Calculated properties

- Li2ScHO2 in P-3m1: DFT-r2SCAN mean atomic volume 9.8 Å^3/atom
- half-Heusler BiCoZr, temperature: 900, bands: hse06, carriers: holes, doping: 19: r²SCAN's bands fitted to HSE06's (with spin-orbit coupling) energy gap E$_g$ of the band structure used, at the HSE06+SOC level 1.24 eV
- YScO3 in R-3: HSE06+D3 mean atomic volume 12.7 Å^3/atom
- RbAsCl$_6$ in F-43m: r²SCAN+rVV10 max. AOFM for longitudinal acoustic waves 135.39 10⁻¹⁵ s³/kg, Brillouin figure (n⁷p²/ρv)_max 894 10⁻⁹ m² s/kg, mean refractive index change per unit pressure 79.17 10⁻³ per GPa, max. stress optical coefficient (SOC) 44.43 per TPa